Relaxed structures from a DFT study of these cases:
- a Si dangling bond (backed by three N) with added O near the interface of Si3N4 on the polar faces of Al0.25Ga0.75N
- a Si dangling bond (backed by three N) near the interface of Si3N4 on the polar faces of Al0.25Ga0.75N

They can include metastable forms and reference structures, such as a clean host or a free molecule. Learned potentials proposed many of the starting structures, and made any amorphous part.

A periodic cell (Al20Ga55H20N146OSi50, net moment 1 μB), relaxed in r2SCAN:
292
Lattice="11.4786 0 0 -0.4415 11.4701 0 -0.3003 -0.2072 23.7841" pbc="T T T"
H 7.203 10.301 0.022
N 10.181 1.165 0.488
N 9.133 4.352 0.733
N 6.038 5.026 0.748
N -0.054 6.524 0.748
N 6.956 1.951 0.793
N 3.814 2.674 0.85
N 4.277 11.034 0.768
N 0.719 3.475 0.872
N 8.259 7.339 0.941
N 5.201 8.015 0.931
N 2.076 8.84 0.869
N 10.519 9.626 0.857
N 1.609 0.369 0.956
N 3.047 5.767 0.994
N 7.436 10.393 1.003
Ga 8.707 2.448 1.261
Al 9.217 10.933 1.321
Ga 6.503 0.246 1.43
Ga 3.334 0.846 1.442
Al 0.383 1.635 1.37
Ga 5.661 3.166 1.403
Ga 1.74 7.001 1.446
Ga 10.08 7.82 1.419
Al 0.799 10.142 1.426
Ga 2.546 4.051 1.482
Ga 10.9 4.777 1.496
Ga 7.788 5.538 1.459
Al 4.713 6.249 1.46
Ga 6.941 8.606 1.548
Ga 3.858 9.293 1.499
N 9.193 10.91 3.24
N 0.33 1.719 3.285
N 8.757 2.481 3.268
N 0.825 10.043 3.338
N 6.494 0.179 3.375
N 3.463 0.922 3.387
N 5.634 3.3 3.358
N 2.544 4.019 3.427
N 10.927 4.792 3.388
N 7.788 5.518 3.381
N 4.791 6.301 3.385
N 1.699 7.08 3.422
N 10.057 7.814 3.354
N 3.86 9.293 3.427
N 6.912 8.589 3.458
Ga 1.656 0.412 3.927
Ga 6.964 1.985 3.938
Al 3.012 5.795 3.942
Ga 10.067 1.212 3.953
Ga 3.877 2.722 3.994
Ga 0.779 3.473 4.001
Ga 9.155 4.25 3.983
Al 6.052 5.032 3.987
Ga -0.072 6.572 4.026
Ga 8.284 7.315 4.001
Al 5.181 8.053 4.019
Al 2.104 8.83 4.015
Ga 10.511 9.628 3.952
Ga 7.423 10.409 3.974
Ga 4.314 11.113 4.039
N 1.669 0.441 5.897
N 10.07 1.209 5.903
N 6.96 1.938 5.907
N 3.873 2.729 5.935
N 0.751 3.52 5.946
N 9.217 4.279 5.926
N 6.079 5.022 5.869
N 2.973 5.82 5.864
N 8.301 7.339 5.931
N 5.163 8.111 5.899
N 2.138 8.835 5.912
N 10.507 9.636 5.897
N 7.395 10.438 5.925
N -0.061 6.537 5.969
N 4.345 11.11 5.989
Al 6.522 0.196 6.536
Ga 8.732 2.478 6.525
Ga 5.645 3.24 6.542
Ga 2.548 4.029 6.534
Al 10.954 4.779 6.536
Ga 7.841 5.538 6.515
Ga 4.748 6.301 6.524
Al 1.696 7.075 6.498
Ga 10.082 7.857 6.54
Ga 6.947 8.629 6.511
Al 3.869 9.349 6.529
Ga 3.429 0.944 6.565
Ga 0.359 1.715 6.569
Ga 0.805 10.129 6.556
Ga 9.181 10.901 6.551
N 6.518 0.209 8.438
N 10.97 4.779 8.428
N 7.804 5.545 8.447
N 1.706 7.085 8.384
N 3.906 9.321 8.415
N 3.403 0.993 8.523
N 0.395 1.692 8.533
N 8.735 2.493 8.463
N 5.613 3.275 8.497
N 2.594 3.995 8.491
N 4.809 6.306 8.48
N 10.081 7.903 8.477
N 6.926 8.619 8.452
N 0.824 10.185 8.522
N 9.188 10.909 8.498
Ga 9.178 4.303 9.036
Ga -0.062 6.595 9.022
Ga 8.293 7.352 9.021
Al 5.207 8.081 9.027
Ga 10.066 1.229 9.114
Ga 6.962 1.99 9.1
Al 3.882 2.746 9.105
Ga 0.823 3.508 9.136
Al 6.086 5.024 9.059
Ga 3.003 5.806 9.087
Ga 2.134 8.851 9.1
Ga 7.406 10.402 9.089
Ga 4.291 11.13 9.063
Al 1.698 0.45 9.163
Ga 10.535 9.687 9.185
N -0.038 6.647 10.94
N 8.326 7.38 10.928
N 5.205 8.084 10.908
N 3.893 2.761 10.999
N 9.179 4.316 10.957
N 6.112 5.001 10.952
N 2.95 5.845 11.03
N 4.252 11.056 11
N 1.67 0.466 11.076
N 10.053 1.301 11.053
N 7.028 1.984 11.069
N 0.807 3.498 11.134
N 2.166 8.816 11.059
N 7.416 10.413 11.05
N 10.536 9.758 11.195
Ga 10.955 4.87 11.519
Ga 6.45 0.172 11.59
Al 0.337 1.711 11.648
Al 8.774 2.584 11.584
Ga 5.655 3.23 11.634
Ga 7.845 5.621 11.588
Ga 4.766 6.277 11.554
Al 1.653 7.082 11.646
Ga 10.08 7.907 11.597
Ga 6.972 8.598 11.567
Al 3.92 9.274 11.572
Ga 3.457 0.968 11.711
Ga 2.601 4.059 11.771
Ga 0.918 10.136 11.829
Ga 9.118 11.032 11.754
H 0.206 1.506 13.224
H 3.684 1.121 13.282
N 6.098 0.034 13.425
N 8.944 2.962 13.39
N 10.79 5.222 13.44
N 8.065 5.776 13.504
N 4.994 6.133 13.452
N 1.377 7.206 13.504
N 9.975 7.837 13.494
N 6.978 8.294 13.462
N 4.056 8.738 13.499
N 2.976 4.27 13.634
N 5.591 3.162 13.734
N 1.527 9.912 13.741
N 9.034 0.017 13.788
H 6.568 3.414 13.93
H -0.017 4.559 13.865
Si 9.151 4.582 13.937
H 4.27 9.672 13.892
Si 8.389 7.416 14.018
Si 5.474 7.644 14.029
Si -0.215 6.865 14.087
Si 4.568 4.675 14.217
Si 2.352 8.44 14.22
H 0.418 2.673 14.278
H 9.333 10.995 14.347
Si 5.629 1.372 14.458
Si 6.974 11.196 14.469
Si 8.849 1.736 14.564
N 0.545 3.415 14.979
Si 0.87 10.689 15.048
N 7.277 1.393 15.149
Si 2.184 3.89 15.082
N 1.515 0.885 15.344
N 10.653 10.696 15.519
N 9.215 4.35 15.61
N 3.405 2.776 15.707
N 8.468 7.82 15.746
N 4.682 0.514 15.77
N 10.09 1.866 15.776
N -0.368 6.788 15.835
N 5.662 7.667 15.753
N 6.636 10.185 15.775
N 2.77 8.252 15.874
Si 10.622 3.479 16.033
N 4.747 4.88 15.962
Si -0.1 0.852 16.141
Si 3.022 1.223 16.138
H 9.042 5.149 16.201
N 1.992 5.252 16.16
Si 7.034 8.584 16.298
Si 4.286 8.011 16.636
N 1.283 10.161 16.691
Si 9.851 7.578 16.754
Si 5.331 10.915 16.751
H 6.48 2.125 16.941
Si 4.574 3.38 16.852
Si 0.55 5.727 16.918
Si 3.453 5.413 17.033
Si -0.359 10.235 17.133
Si 2.558 9.365 17.33
N 4.29 9.646 17.303
N -0.352 4.209 17.47
N 5.739 2.4 17.591
H 6.997 6.041 17.733
N 2.56 1.422 17.777
N 3.714 6.876 17.845
N 10.386 8.905 17.8
N -0.144 0.34 17.856
N 6.892 0.136 18.032
N 9.577 6.462 18.019
N 7.105 8.774 18.006
N 3.528 4.055 18.065
H 2.005 0.689 18.193
N 0.856 6.684 18.334
H 8.814 2.218 18.607
Si 8.1 6.003 18.714
Si 7.41 10.367 18.738
Si 2.739 2.774 18.816
Si 5.925 1.284 19.015
N 9.738 2.24 19.032
Si 10.188 3.92 18.968
Si 2.4 7.162 19.002
N 2.254 8.921 19.024
Si 10.847 6.553 19.228
Si 10.401 0.685 19.296
N 8.482 4.452 19.31
N 9.035 10.646 19.363
Si 10.208 9.285 19.512
Si 6.563 8.118 19.563
N 5.034 -0.119 19.816
N 3.987 2.218 19.862
N 1.459 3.101 19.943
N -0.37 5.035 19.955
N 5.539 4.83 20.096
N 7.643 6.928 20.11
N 4.979 7.888 20.171
N 6.695 9.745 20.18
N 6.525 2.426 20.253
Si 7.183 4.026 20.348
N 2.712 5.998 20.297
N 10.151 7.73 20.275
N 2.186 0.308 20.352
N 0.063 9.904 20.388
Si 1.792 10.002 20.362
Si 3.819 0.694 20.629
Si 5.005 3.273 20.627
Si 1.258 4.775 20.601
Si 4.529 6.226 20.67
Si 4.849 9.72 20.674
Si 1.183 1.597 20.93
H -0.263 10.737 20.895
N 11.04 0.932 21.014
Si 8.812 7.371 21.359
N 3.185 9.821 21.498
Si 7.324 10.086 21.778
N 8.403 0.279 21.993
N 0.432 7.58 22.028
N 7.308 4.328 22.099
H -0.008 8.49 22.121
H 7.581 0.845 22.232
N 8.328 8.773 22.168
N 4.066 0.892 22.322
N 4.501 3.541 22.253
N 0.765 4.887 22.299
N 9.499 5.977 22.303
O 5.02 6.152 22.266
N 5.577 10.131 22.277
Si 9.832 1.244 22.386
N 1.663 2.283 22.444
N 10.098 3.029 22.4
Si 8.914 4.364 22.755
Si 5.678 4.718 22.794
Si -0.292 6.214 22.76
Si 4.061 10.779 22.802
Si 3.41 2.349 22.918
Si 0.365 3.355 22.93
H 1.844 8.586 23.631
H 10.121 9.365 23.62
H 7.934 7.268 23.711
H 4.927 7.801 23.691

A periodic cell (Al20Ga55H20N146OSi50, charge -1), relaxed in r2SCAN:
292
Lattice="11.4786 0 0 -0.4415 11.4701 0 -0.3003 -0.2072 23.7841" pbc="T T T"
H 7.307 10.27 0.015
N 10.196 1.172 0.497
N 0.017 6.612 0.568
N 9.187 4.385 0.71
N 6.993 1.964 0.789
N 3.831 2.696 0.827
N 6.103 5.008 0.766
N 2.118 8.877 0.831
N 10.557 9.66 0.821
N 4.304 11.061 0.772
N 0.747 3.487 0.862
N 8.296 7.353 0.937
N 5.236 8.025 0.916
N 1.633 0.395 0.951
N 3.094 5.782 0.956
N 7.468 10.399 1.003
Ga 8.749 2.473 1.248
Ga 10.134 7.838 1.34
Al 9.247 10.948 1.317
Ga 6.536 0.255 1.407
Ga 3.359 0.877 1.426
Al 0.401 1.653 1.366
Ga 5.681 3.162 1.399
Ga 10.963 4.854 1.413
Al 4.76 6.251 1.438
Ga 1.78 7.028 1.362
Al 0.837 10.166 1.408
Ga 2.574 4.071 1.452
Ga 7.846 5.552 1.458
Ga 6.975 8.614 1.542
Ga 3.894 9.311 1.481
N 9.224 10.921 3.233
N 0.356 1.735 3.279
N 8.789 2.498 3.257
N 10.965 4.828 3.324
N 10.097 7.829 3.298
N 0.857 10.058 3.319
N 6.526 0.19 3.36
N 3.49 0.94 3.375
N 5.659 3.306 3.352
N 2.574 4.037 3.401
N 7.824 5.53 3.376
N 4.824 6.311 3.364
N 1.732 7.097 3.366
N 3.892 9.305 3.41
N 6.943 8.599 3.451
Ga 1.685 0.428 3.914
Ga 10.095 1.225 3.943
Ga 6.995 1.997 3.924
Al 3.039 5.812 3.91
Ga 10.544 9.635 3.927
Ga 3.899 2.738 3.983
Ga 0.805 3.5 3.966
Ga 9.202 4.269 3.954
Al 6.084 5.041 3.971
Ga -0.034 6.595 3.99
Ga 8.327 7.33 3.976
Al 5.21 8.063 4.004
Al 2.134 8.839 3.987
Ga 7.451 10.42 3.963
Ga 4.342 11.129 4.022
N 2.995 5.832 5.838
N 1.692 0.451 5.885
N 10.094 1.218 5.892
N 6.984 1.949 5.895
N 3.893 2.741 5.923
N 0.774 3.534 5.918
N 9.25 4.289 5.9
N 6.103 5.031 5.853
N -0.033 6.548 5.938
N 8.332 7.35 5.908
N 5.186 8.119 5.883
N 2.161 8.842 5.888
N 10.532 9.644 5.875
N 7.419 10.448 5.913
N 4.367 11.121 5.974
Al 6.544 0.206 6.524
Ga 8.758 2.489 6.511
Ga 5.665 3.249 6.532
Ga 2.568 4.042 6.52
Al 10.982 4.791 6.518
Ga 7.869 5.546 6.492
Ga 4.769 6.308 6.509
Al 1.72 7.085 6.483
Ga 10.111 7.865 6.524
Ga 6.973 8.636 6.494
Al 3.889 9.358 6.513
Ga 0.829 10.137 6.541
Ga 9.208 10.907 6.538
Ga 3.451 0.956 6.559
Ga 0.383 1.729 6.555
N 6.534 0.217 8.424
N 8.754 2.498 8.449
N 10.991 4.782 8.409
N 7.823 5.547 8.423
N 1.725 7.09 8.369
N 6.944 8.624 8.434
N 3.919 9.328 8.399
N 3.419 1.002 8.517
N 0.414 1.7 8.52
N 5.626 3.281 8.486
N 2.61 4.002 8.478
N 4.824 6.308 8.462
N 10.104 7.908 8.459
N 0.841 10.189 8.506
N 9.209 10.912 8.485
Ga 9.199 4.308 9.024
Al 6.103 5.028 9.047
Ga -0.043 6.597 9.012
Ga 8.314 7.355 9
Al 5.22 8.085 9.01
Ga 10.087 1.232 9.107
Ga 6.976 2 9.092
Al 3.895 2.757 9.111
Ga 0.843 3.514 9.137
Ga 3.018 5.809 9.089
Ga 2.148 8.856 9.099
Ga 7.424 10.41 9.076
Ga 4.306 11.135 9.056
Al 1.713 0.452 9.159
Ga 10.556 9.691 9.184
N 9.194 4.314 10.941
N 6.125 5.002 10.936
N -0.026 6.639 10.925
N 8.344 7.379 10.902
N 5.211 8.083 10.884
N 10.069 1.297 11.046
N 3.898 2.774 11.009
N 2.959 5.843 11.03
N 7.424 10.423 11.033
N 4.261 11.058 10.989
N 1.676 0.458 11.067
N 7.036 1.994 11.057
N 0.822 3.498 11.134
N 2.17 8.814 11.055
N 10.55 9.756 11.191
Ga 10.967 4.868 11.524
Ga 6.984 8.6 11.53
Ga 6.457 0.183 11.582
Al 8.788 2.581 11.572
Ga 5.663 3.239 11.65
Ga 7.858 5.622 11.574
Ga 4.778 6.274 11.551
Ga 10.098 7.9 11.589
Al 3.928 9.271 11.566
Ga 3.458 0.969 11.712
Al 0.354 1.708 11.653
Al 1.656 7.077 11.65
Ga 2.605 4.069 11.821
Ga 9.128 11.027 11.754
Ga 0.933 10.132 11.865
H 0.251 1.504 13.23
H 3.628 1.111 13.277
N 6.099 0.082 13.413
N 8.971 2.945 13.37
N 10.798 5.204 13.444
N 5.011 6.13 13.441
N 6.99 8.291 13.404
N 8.077 5.767 13.485
N 1.364 7.181 13.5
N 9.985 7.818 13.474
N 4.066 8.73 13.47
N 5.574 3.178 13.744
N 2.947 4.329 13.691
N 9.036 0.006 13.791
N 1.547 9.873 13.77
H -0.01 4.542 13.872
Si 9.158 4.566 13.924
H 4.254 9.656 13.888
H 6.545 3.443 13.953
Si 8.39 7.418 13.983
Si 5.489 7.651 13.994
Si -0.222 6.85 14.111
Si 2.37 8.389 14.227
H 0.491 2.665 14.315
Si 4.548 4.709 14.264
H 9.326 10.972 14.348
Si 5.638 1.403 14.473
Si 6.963 11.227 14.464
Si 8.872 1.735 14.564
N 0.568 3.413 15.015
N 7.294 1.419 15.146
Si 0.929 10.581 15.143
Si 2.18 3.959 15.176
N 1.551 0.789 15.413
N 10.693 10.637 15.543
N 9.201 4.301 15.587
N 3.364 2.782 15.73
N 5.702 7.693 15.689
N 8.454 7.87 15.682
N 6.581 10.21 15.745
N 4.668 0.518 15.753
N 10.126 1.827 15.766
N 2.801 8.149 15.844
N -0.426 6.772 15.862
Si 10.629 3.454 16.023
N 4.706 4.885 15.994
Si -0.076 0.79 16.152
Si 3.033 1.221 16.17
H 9.038 5.089 16.199
Si 7.031 8.626 16.232
N 1.947 5.273 16.321
Si 4.329 7.945 16.617
Si 5.236 10.868 16.732
Si 9.764 7.567 16.75
N 1.291 9.958 16.79
H 6.401 2.103 16.948
Si 4.515 3.404 16.875
Si 0.478 5.764 17.029
Si 3.439 5.501 17.2
Si -0.355 10.167 17.164
N 4.252 9.59 17.338
N 11.04 4.206 17.472
Si 2.526 9.044 17.487
N 5.67 2.389 17.603
H 6.688 5.977 17.667
N 2.604 1.401 17.817
N 10.242 8.912 17.784
N -0.129 0.299 17.87
N 9.279 6.423 17.943
N 3.899 6.937 17.859
N 7.147 8.839 17.948
N 6.844 0.144 17.977
N 3.513 4.039 18.112
H 2.065 0.648 18.22
H 8.778 2.062 18.432
N 0.478 6.787 18.432
Si 7.821 5.878 18.597
Si 7.414 10.448 18.683
Si 2.626 2.796 18.832
Si 10.031 3.85 18.888
Si 5.895 1.238 18.975
N 9.627 2.168 18.985
N 8.306 4.345 19.161
Si 10.479 6.478 19.227
N 2.11 8.769 19.232
Si 10.395 0.675 19.286
Si 6.529 8.292 19.443
N 8.996 10.688 19.355
Si 10.079 9.273 19.485
N 4.933 -0.079 19.779
N 1.179 2.956 19.815
Si 1.613 7.114 19.788
N 3.736 2.325 20.047
N 10.783 4.946 19.953
N 5.655 4.782 20.081
N 2.26 5.619 20.089
N 7.298 6.833 20.103
N 9.752 7.75 20.145
N 6.676 9.865 20.122
N 5.035 7.991 20.211
N 6.379 2.333 20.256
Si 7.185 3.833 20.327
N 2.117 0.264 20.378
N -0.059 9.84 20.444
Si 1.702 9.992 20.429
Si 0.986 4.612 20.465
Si 3.737 0.73 20.64
Si 4.905 3.332 20.617
Si 5.564 6.407 20.673
Si 4.776 9.772 20.668
Si 1.111 1.562 20.909
N 10.976 0.895 21.027
H -0.414 10.656 20.959
Si 8.652 7.373 21.374
H 0.119 8.242 21.421
N 0.623 7.359 21.455
N 3.144 9.85 21.545
Si 7.243 10.127 21.751
N 8.366 0.282 22.039
N 7.396 4.168 22.071
N 0.649 4.795 22.214
N 8.132 8.744 22.18
N 5.538 10.188 22.246
N 4.05 0.92 22.326
N 4.546 3.607 22.283
N 9.473 6.029 22.259
O 5.537 6.203 22.295
H 7.565 0.83 22.374
Si 9.81 1.226 22.384
N 1.659 2.282 22.4
N 10.097 2.987 22.409
Si -0.206 6.237 22.515
Si 8.977 4.359 22.72
Si 5.82 4.645 22.821
Si 4.036 10.816 22.804
Si 3.411 2.395 22.882
Si 0.353 3.317 22.92
H 1.886 8.644 23.592
H 10.219 9.432 23.581
H 7.93 7.282 23.71
H 4.978 7.827 23.678

A periodic cell (Al20Ga55H20N146OSi50, net moment 1 μB), relaxed in r2SCAN:
292
Lattice="11.4786 0 0 -0.4415 11.4701 0 -0.3003 -0.2072 23.7841" pbc="T T T"
H 7.276 10.383 0.011
N 10.176 1.219 0.474
N 0.012 6.646 0.548
N 6.06 5.114 0.592
N 9.164 4.423 0.7
N 6.986 2.002 0.761
N 3.843 2.738 0.783
N 2.107 8.912 0.83
N 10.548 9.701 0.811
N 4.29 11.09 0.775
N 1.626 0.435 0.94
N 0.756 3.532 0.866
N 3.077 5.822 0.919
N 8.29 7.407 0.901
N 5.228 8.072 0.874
N 7.453 10.453 1.001
Ga 8.737 2.509 1.239
Ga 5.69 3.236 1.323
Ga 10.121 7.879 1.33
Al 9.236 10.991 1.305
Ga 6.517 0.304 1.414
Ga 3.352 0.914 1.42
Al 0.388 1.69 1.353
Ga 2.583 4.11 1.438
Ga 10.945 4.887 1.407
Ga 7.803 5.608 1.383
Al 4.743 6.302 1.384
Ga 1.77 7.064 1.362
Al 0.827 10.205 1.404
Ga 6.967 8.66 1.52
Ga 3.884 9.342 1.488
N 8.781 2.529 3.243
N 9.219 10.953 3.224
N 0.348 1.767 3.268
N 5.658 3.355 3.296
N 10.957 4.86 3.313
N 7.805 5.566 3.318
N 4.818 6.347 3.324
N 10.094 7.858 3.286
N 0.853 10.091 3.314
N 6.516 0.228 3.359
N 3.485 0.976 3.364
N 2.575 4.07 3.385
N 1.727 7.126 3.358
N 6.935 8.634 3.431
N 3.886 9.335 3.41
Ga 1.679 0.461 3.908
Ga 10.088 1.256 3.935
Ga 6.985 2.04 3.905
Ga 9.185 4.306 3.927
Al 6.077 5.08 3.942
Al 3.039 5.844 3.899
Ga 8.317 7.358 3.949
Ga 10.538 9.666 3.92
Ga 3.906 2.775 3.962
Ga 0.802 3.531 3.953
Ga -0.041 6.624 3.983
Al 5.207 8.091 3.992
Al 2.127 8.869 3.986
Ga 7.445 10.453 3.954
Ga 4.335 11.16 4.019
N 6.101 5.055 5.831
N 2.997 5.855 5.829
N 1.692 0.473 5.881
N 10.092 1.24 5.886
N 6.979 1.974 5.88
N 3.896 2.764 5.907
N 0.775 3.556 5.908
N 9.245 4.314 5.881
N -0.034 6.569 5.933
N 8.329 7.369 5.889
N 5.186 8.138 5.874
N 2.159 8.862 5.887
N 10.531 9.664 5.87
N 7.417 10.468 5.907
N 4.364 11.141 5.97
Al 6.543 0.227 6.514
Ga 0.382 1.751 6.547
Ga 8.754 2.512 6.496
Ga 5.665 3.273 6.521
Ga 2.57 4.062 6.508
Al 10.978 4.811 6.507
Ga 7.867 5.569 6.479
Ga 4.769 6.329 6.503
Al 1.72 7.103 6.48
Ga 10.107 7.883 6.515
Ga 6.973 8.653 6.486
Al 3.89 9.376 6.509
Ga 0.827 10.156 6.537
Ga 9.206 10.928 6.531
Ga 3.452 0.979 6.551
N 6.537 0.225 8.42
N 8.756 2.507 8.441
N 10.992 4.793 8.405
N 7.825 5.558 8.417
N 1.728 7.097 8.371
N 6.947 8.631 8.432
N 3.923 9.337 8.4
N 3.424 1.012 8.516
N 0.418 1.711 8.518
N 5.629 3.291 8.482
N 2.614 4.012 8.473
N 4.826 6.318 8.464
N 10.105 7.916 8.456
N 0.845 10.198 8.509
N 9.212 10.921 8.483
Ga 9.2 4.316 9.015
Al 6.108 5.038 9.04
Ga -0.042 6.607 9.012
Ga 8.317 7.363 9.002
Al 5.224 8.095 9.011
Ga 10.09 1.242 9.098
Ga 6.981 2.005 9.081
Al 3.898 2.766 9.104
Ga 0.847 3.525 9.128
Ga 3.02 5.816 9.088
Ga 2.152 8.862 9.095
Ga 7.427 10.416 9.07
Ga 4.311 11.144 9.055
Al 1.717 0.461 9.155
Ga 10.558 9.695 9.178
N 9.199 4.31 10.939
N 6.134 5.001 10.935
N -0.02 6.642 10.934
N 8.352 7.376 10.911
N 5.218 8.085 10.895
N 10.078 1.297 11.045
N 3.905 2.774 11.012
N 2.966 5.838 11.044
N 7.434 10.416 11.034
N 4.269 11.056 10.998
N 1.686 0.46 11.074
N 7.044 1.985 11.056
N 0.832 3.503 11.135
N 2.178 8.807 11.059
N 10.559 9.75 11.197
Ga 10.971 4.868 11.516
Ga 4.788 6.273 11.542
Ga 6.993 8.596 11.542
Ga 6.469 0.171 11.585
Al 0.361 1.713 11.648
Al 8.795 2.577 11.569
Ga 5.676 3.232 11.625
Ga 7.868 5.616 11.573
Ga 10.102 7.898 11.604
Al 3.93 9.268 11.576
Ga 3.471 0.968 11.712
Al 1.663 7.074 11.659
Ga 9.139 11.024 11.743
Ga 2.614 4.063 11.82
Ga 0.944 10.126 11.848
H 0.259 1.539 13.232
H 3.661 1.117 13.281
N 6.131 0.044 13.427
N 8.968 2.932 13.377
N 10.803 5.189 13.445
N 5.017 6.115 13.44
N 6.995 8.275 13.423
N 8.079 5.745 13.491
N 1.383 7.151 13.529
N 9.991 7.799 13.501
N 4.061 8.706 13.503
N 2.992 4.256 13.727
N 9.058 -0.011 13.791
N 5.606 3.15 13.762
N 1.574 9.852 13.77
H 6.584 3.408 13.947
H 0.005 4.532 13.856
Si 9.163 4.551 13.931
H 4.258 9.636 13.909
Si 8.392 7.392 14.001
Si 5.49 7.637 14.006
Si -0.214 6.826 14.124
Si 4.597 4.678 14.236
H 0.532 2.7 14.302
Si 2.375 8.363 14.265
H 9.365 10.963 14.337
Si 5.687 1.368 14.474
Si 6.997 11.176 14.48
Si 8.893 1.71 14.558
N 0.61 3.427 15.027
Si 0.933 10.608 15.096
N 7.325 1.378 15.167
Si 2.22 3.941 15.211
N 1.579 0.815 15.389
N 10.698 10.654 15.492
N 9.231 4.297 15.6
N 5.673 7.677 15.702
N 8.447 7.795 15.716
N 4.685 0.53 15.762
N 10.153 1.835 15.76
N 6.611 10.165 15.772
N 3.386 2.842 15.926
N -0.382 6.732 15.887
N 2.783 8.076 15.918
Si 10.662 3.459 16.021
N 4.794 4.887 15.981
Si -0.061 0.788 16.143
Si 3.055 1.223 16.176
H 9.039 5.069 16.226
Si 7.024 8.558 16.283
N 2.035 5.208 16.42
Si 4.343 7.966 16.678
N 1.266 9.984 16.728
Si 5.267 10.856 16.741
Si 9.761 7.483 16.777
Si 4.699 3.417 16.873
H 6.534 2.074 16.973
Si 3.563 5.54 17.112
Si 0.53 5.744 17.051
Si -0.387 10.13 17.105
N 4.207 9.616 17.306
Si 2.5 9.133 17.437
N -0.357 4.182 17.473
N 5.776 2.364 17.596
N -0.142 0.241 17.846
N 2.537 1.413 17.796
H 6.772 5.771 17.763
N 10.254 8.863 17.765
N 4.014 6.884 17.923
N 6.808 0.063 18.021
N 9.328 6.327 17.978
N 7.035 8.71 17.996
H 9.024 2.069 18.134
H 1.935 0.709 18.206
N 3.815 4.16 18.331
N 0.552 6.748 18.472
Si 7.871 5.777 18.744
Si 7.323 10.299 18.735
N 9.704 2.137 18.894
Si 2.77 2.724 18.853
Si 10.133 3.843 18.895
Si 5.827 1.169 18.997
Si 10.516 6.454 19.248
N 2.055 8.869 19.184
Si 10.371 0.613 19.257
N 8.445 4.262 19.275
N 8.942 10.631 19.341
N 4.682 4.629 19.499
Si 6.427 8.042 19.542
Si 10.053 9.249 19.469
N 4.019 2.097 19.823
Si 1.538 7.31 19.805
N 4.494 11.242 19.794
N 1.461 3.071 19.902
N 10.973 4.928 19.948
N 7.398 6.751 20.107
N 6.468 2.295 20.213
N 2.465 5.933 20.241
N 9.814 7.729 20.156
N 4.824 7.924 20.151
N 6.625 9.671 20.172
Si 4.222 6.208 20.278
N 2.1 0.313 20.356
N -0.095 9.876 20.43
Si 1.653 10.051 20.433
Si 5.037 3.226 20.51
Si 1.154 4.693 20.533
Si 3.761 0.606 20.639
Si 7.837 3.231 20.555
Si 4.741 9.65 20.669
Si 1.117 1.598 20.924
N 10.959 0.966 20.971
H -0.47 10.658 20.976
Si 8.616 7.305 21.309
N 0.616 7.406 21.436
H 0.041 8.246 21.403
N 3.072 9.852 21.546
O 5.08 5.927 21.734
Si 7.219 10.013 21.771
N 8.357 0.199 22.046
N 7.359 4.19 22.027
N 4.597 3.477 22.153
N 0.77 4.849 22.234
N 9.515 6.003 22.218
N 8.142 8.66 22.195
N 4.032 0.88 22.306
Si 9.763 1.275 22.346
N 5.49 10.093 22.267
H 7.563 0.72 22.438
N 1.661 2.287 22.412
N 10.145 3.05 22.436
Si -0.2 6.252 22.519
Si 5.728 4.699 22.625
Si 8.957 4.394 22.72
Si 4.014 10.781 22.813
Si 3.433 2.368 22.852
Si 0.383 3.36 22.933
H 4.964 7.938 23.637
H 1.881 8.686 23.591
H 10.202 9.466 23.571
H 7.945 7.413 23.677
